Formula, Symmetry, System, Theory, Result
LaRu3Si2, P6/mmm, "Ga substituting for Si, 8.33% Ga", DFT (PBE), lattice constant a 5.718 Å; lattice constant c 3.584 Å; mean distance from the doped site to its 6 nearest neighbours 2.563 Å; change in volume per atom 0.291 %
SnGe2Si3N8, C2/m, -, DFT (PBEsol), lattice constant a 9.955 Å; lattice constant b 5.729 Å; lattice constant c 5.781 Å; β of the conventional cell 125.1 °
CaIn2Si2, P4mm, "Pb substituting for In (site 1 of 2), 8.33% Pb", DFT (PBEsol), lattice constant a 4.398 Å; lattice constant c 7.108 Å; mean distance from the doped site to its 10 nearest neighbours 3.128 Å; change in volume per atom 1.256 %
ordered Si0.5Sn0.5, "R-3m, No. 166", -, DFT (PBEsol), lattice constant a 4.176 Å; lattice constant c 21.21 Å